Calculated properties

With r²SCAN+rVV10, we obtain for orthorhombic Na<sub>2</sub>LiPbBr<sub>5</sub> (No. 36) a heat of formation of -1.48 eV atom⁻¹.

Calculations on monoclinic CuCrZrS<sub>4</sub> (No. 3) with r²SCAN yield an E_above_hull of 76 meV per atom, an E<sub>coh</sub> per atom of 4.72 eV atom⁻¹ and a density of 4.26 g cm⁻³.

Calculations on Rb2NpPuS4 (P2/m) with r²SCAN+rVV10 yield an effective DOS N<sub>v</sub> (T = 300 K) of 4.2e+19 per cm³, a valence-band separation E<sub>v1</sub> − E<sub>v2</sub> within the VBM spin channel of 0.32 eV and an energy separation between the spin-up and spin-down valence-band maxima of 2.28 eV.

With r²SCAN, we obtain for tetragonal Co<sub>5</sub>Al<sub>4</sub>Ge (No. 123) (remark: metallic, and in good metals electrons carry most of the heat) a bulk/shear modulus ratio of 1.67, a longitudinal speed of sound of 6.92 km/s, a shear sound velocity of 4.00 km/s, a mean sound speed of 4.44 km/s, a θ<sub>D</sub> of 585 K and a theoretical minimum κ<sub>L</sub> of 1.6 W/m-K.